Task: estimate the r²SCAN+rVV10 result for a ferroelectric o-phase (Pca21) Hf₀.₅Zr₀.₅O₂ (001) layer between two grounded N-terminated TiN (111) contacts (8 cation planes thick, ordered alloy, rock-salt TiN strained to fit the film, abrupt single-domain model, polarization counted from cubic fluorite, with 1/2 O removed for each outermost cation at its top interface, polarized toward the top interface, at the interface that the polarization points away from) (remark: not checked against measurements; an electrode reconstructed).
Answer: O(film)–Ti(electrode) contacts per unit interface area 8.8 per nm², smallest interatomic separation between film-side O and electrode-side Ti 1.96 angstrom, mean contact distance between the film's oxygen and the electrode's titanium atoms 2.09 angstrom, Hf(film)–Ti(electrode) contacts per unit interface area 5.0 per nm², smallest interatomic separation between film-side Hf and electrode-side Ti 3.12 angstrom and mean contact distance between the film's hafnium and the electrode's titanium atoms 3.51 angstrom